First-principles data

compound  symmetry  case  theory  remark  result
Zr4AlN2  Cmcm, orthorhombic  Cl-on-N substitution, 1 in every 8 substituted  DFT-LDA  doubtful: it includes the strain energy of another functional's geometry  substitution energy 2.81 eV
Mg5Sc6Al  Cmmm, orthorhombic  neutral Sc vacancy (next to 2 Al, 6 Mg and 6 Sc), 36-atom cell, μ_i = μ_i(pure element)  DFT-LDA  doubtful: it includes the strain energy of another functional's geometry  formation energy 1.72 eV
Pb3Ti2SnO9  Pmm2  neutral Ti vacancy, 30-atom cell  r2SCAN meta-GGA  -  mean outward shift of the defect site's first shell of neighbours 0.239 Å; largest shift of a host atom 1.244 Å
LaCuZnGa2  I-4m2  neutral Ga vacancy, 25-atom cell  DFT (PBEsol)  -  density of states within about 0.4 eV of the Fermi level 0.565 states/eV per atom
MgZr3  Pmmn, orthorhombic  -  r2SCAN+SOC  -  volume 22.7 Å³ per atom
Ti2MnTe6  P-3m1, trigonal  neutral interstitial Mn, supercell size: 36 atoms  rVV10  -  largest shift of a host atom 0.074 Å
Co7PdMn4Ga4  Fd-3m  far pair  r2SCAN meta-GGA  -  density of states within about 0.4 eV of the Fermi level 0.641 states/eV per atom; spin polarisation near the Fermi level 6.77 %; net spin moment of the cell 36.83 μB; largest spin moment on one atom 3.308 μB
(110) V8Ru surface  I4/mmm, tetragonal  film thickness 6.3 Å  WC  -  work function 4.43 eV
cerium sulfide iodide (CeSI)  Pbca, orthorhombic  (001)-oriented surface, film thickness 3.7 Å  DFT (PBEsol)  -  work function 4.19 eV
MgTi2Nb  P4/mmm  (110) surface, 9.3 Å film  HSE06 hybrid DFT  -  calculated band gap 0.00 eV
La6AgAuO12  C2/m, monoclinic  -  DFT (PBEsol)  -  onset of strong absorption (10 per μm) 2.452 eV; reflectance at 589 nm 21.14 %; refractive index at 589 nm 2.677; extinction coefficient at 589 nm 0.244; refractive index at 193 nm 2.256; extinction coefficient at 193 nm 1.246
Ga4Se3S  C2/m  sheet, 1 layer  r2SCAN+rVV10  -  electron effective mass 0.29 electron masses